First-principles data

compound & symmetry & method & result \\
\hline
ammonium heptafluoroprotactinate ((NH$_{4}$)$_{2}$PaF$_{7}$) & P2$_{1}$/c & r²SCAN+rVV10 & single-crystal elastic constant C44 11.8 GPa; single-crystal elastic constant C55 12.6 GPa; single-crystal elastic constant C66 10.2 GPa; single-crystal elastic constant C15 2.7 GPa; single-crystal elastic constant C25 3.1 GPa; single-crystal elastic constant C35 6.5 GPa \\
Nb$_{3}$AlC & Cmcm & DFT-r2SCAN & single-crystal elastic constant C44 100 GPa; single-crystal elastic constant C55 118 GPa; single-crystal elastic constant C66 154 GPa \\
La$_{3}$Pt$_{4}$Ga$_{2}$ & C2/m & DFT-r2SCAN & single-crystal elastic constant C11 109 GPa; single-crystal elastic constant C12 105 GPa; single-crystal elastic constant C13 78.4 GPa; single-crystal elastic constant C22 146 GPa; single-crystal elastic constant C23 107 GPa; single-crystal elastic constant C33 105 GPa \\
Ni$_{9}$Si$_{2}$Sb & P4/mmm & DFT-r2SCAN & single-crystal elastic constant C11 331 GPa; single-crystal elastic constant C12 161 GPa; single-crystal elastic constant C13 167 GPa; single-crystal elastic constant C33 320 GPa; single-crystal elastic constant C44 119 GPa; single-crystal elastic constant C66 119 GPa \\
CaAgSn$_{2}$S$_{4}$ & P2/m & DFT-r2SCAN & single-crystal elastic constant C44 36.2 GPa; single-crystal elastic constant C55 31.5 GPa; single-crystal elastic constant C66 26.7 GPa; single-crystal elastic constant C15 -7.1 GPa; single-crystal elastic constant C25 9.1 GPa; single-crystal elastic constant C35 -0.6 GPa \\
C$_{7}$H$_{11}$MnN$_{5}$O$_{7}$ & P$\bar{1}$ & r²SCAN+rVV10 & single-crystal elastic constant C11 30.3 GPa; single-crystal elastic constant C12 19.5 GPa; single-crystal elastic constant C13 18.5 GPa; single-crystal elastic constant C22 57.4 GPa; single-crystal elastic constant C23 19.5 GPa; single-crystal elastic constant C33 34.7 GPa \\
La$_{6}$NiRuIn$_{2}$ & R$\bar{3}$ & DFT-r2SCAN & single-crystal elastic constant C15 -0.7 GPa \\
GaCr$_{5}$Se$_{8}$ & F$\bar{4}$3m & DFT-r2SCAN & single-crystal elastic constant C11 109 GPa; single-crystal elastic constant C12 59.0 GPa; single-crystal elastic constant C44 37.6 GPa \\
Ca$_{4}$Au$_{3}$ & R$\bar{3}$m & DFT-r2SCAN & single-crystal elastic constant C11 64.6 GPa; single-crystal elastic constant C12 36.2 GPa; single-crystal elastic constant C13 30.8 GPa; single-crystal elastic constant C33 59.2 GPa; single-crystal elastic constant C44 19.4 GPa; single-crystal elastic constant C14 3.1 GPa \\
Sr$_{2}$Rh$_{2}$Al$_{3}$ & C2/m & DFT-r2SCAN & single-crystal elastic constant C11 92.9 GPa; single-crystal elastic constant C12 40.6 GPa; single-crystal elastic constant C13 38.1 GPa; single-crystal elastic constant C22 125 GPa; single-crystal elastic constant C23 74.7 GPa; single-crystal elastic constant C33 126 GPa \\
Y$_{6}$In$_{5}$Al & Cmmm & DFT-r2SCAN & single-crystal elastic constant C11 116 GPa; single-crystal elastic constant C12 13.6 GPa; single-crystal elastic constant C13 57.2 GPa; single-crystal elastic constant C22 116 GPa; single-crystal elastic constant C23 56.8 GPa; single-crystal elastic constant C33 72.9 GPa \\
AgSeS & P2/m & DFT-r2SCAN & single-crystal elastic constant C11 101 GPa; single-crystal elastic constant C12 46.4 GPa; single-crystal elastic constant C13 60.1 GPa; single-crystal elastic constant C22 65.7 GPa; single-crystal elastic constant C23 48.1 GPa; single-crystal elastic constant C33 67.7 GPa \\